* CaGa4O7 [C2/c], (111) surface: r²SCAN ionization energy 6.32 eV
* BaCdO2 [Pnma], (101) surface: r²SCAN ionization energy 3.09 eV
* marcasite-type RuTe2 [Pnnm, orthorhombic], (101)-oriented surface: r²SCAN ionization energy 4.82 eV
* CsCuO [I4/mmm, tetragonal], (110)-oriented surface: r²SCAN ionization energy 2.20 eV
* Ag2MgGeTe4 [I-42m, tetragonal], (001)-oriented surface: r2SCAN+rVV10 ionization energy 5.17 eV
* Li2CaGeSe4 [I-42m, tetragonal], (100)-oriented surface: r2SCAN+rVV10 ionization energy 6.45 eV
* Sc2V3O8 [C2/m, monoclinic], (31-1)-oriented surface: r²SCAN ionization energy 4.41 eV
* Sr3SiCl2 [Immm, orthorhombic], (001)-oriented surface: r2SCAN+rVV10 ionization energy 1.80 eV
* Ag2BeSnS4 [I-42m, tetragonal], (110)-oriented surface: r2SCAN+rVV10 ionization energy 5.97 eV
* PmAg3Te3 [R-3, rhombohedral], (11-23)-oriented surface: r²SCAN (remark: 4f levels left out) ionization energy 5.07 eV
* Ba3SiS5 [Pnma, orthorhombic], (011)-oriented surface: r2SCAN+rVV10 ionization energy 4.23 eV
* pyrochlore Sc2Si2O7, (110)-oriented surface: r²SCAN ionization energy 6.39 eV
* rock-salt SrS [Fm-3m, cubic], (100)-oriented surface: r2SCAN+rVV10 ionization energy 4.77 eV
* BaThO3 [Pm-3m], (110) surface: r²SCAN ionization energy 4.36 eV
* CoPt3O6 [Cmmm, orthorhombic], (021)-oriented surface: r2SCAN+U+rVV10 ionization energy 6.03 eV
* ordered Y2Se2.5S0.5 [C2/m, monoclinic], (100)-oriented surface: r2SCAN+rVV10 ionization energy 5.19 eV
* Sb3O2F5 [P2/c], (010) surface: r2SCAN+rVV10 ionization energy 6.88 eV
* Al2BiP [I-42d], (110) surface: r²SCAN ionization energy 5.11 eV
* Na2CuTaSe4 [C2/c], (001) surface: r²SCAN ionization energy 5.02 eV
* ordered ZnTe0.5S0.5 [P3m1, trigonal], (11-20)-oriented surface: r2SCAN+rVV10 ionization energy 5.34 eV
* hexagonal Dy2O3, (0001)-oriented surface: r²SCAN (remark: 4f levels left out) ionization energy 6.60 eV
* wolframite-type MnMoO4 [P2/c, monoclinic], (010)-oriented surface: r2SCAN+U ionization energy 6.05 eV
* matlockite-type PbIF, (001)-oriented surface: r2SCAN+rVV10 ionization energy 6.70 eV
* BaY2ZnO5 [Pnma], (011) surface: r²SCAN ionization energy 4.58 eV